{"compound": "CrS", "space_group": "P63/mmc, no. 194", "method": "LDA", "remark": "not the ground state; doubtful: it relaxed to a cell whose proportions differ from the given one's by over 8%", "density of states within about 0.2 eV of the Fermi level [states/eV per atom]": 1.247, "mean Fermi velocity [10⁵ m/s]": 2.713, "largest spin moment on one atom [μB]": 0.000, "observed": "CrS (C2/c): ordered moment = 3.4 μB (for Cr, 77 K)"}